DFT results

CaZn2Sb2 (No. 164)
functional: PBEsol
density of states N(E) averaged over approximately E_F ± 0.4 eV: 0.064 states/eV per atom